First-principles data

We ran DFT-r2SCAN on Pt2Cu3Ga (Pmm2) and found that its N(EF) with SOC is 0.26 per eV per atom.

We ran DFT-r2SCAN on tetragonal IrCaSiN (P4/nmm) and found that its electronic density of states at the Fermi level N(EF) is 0.14 per eV per atom.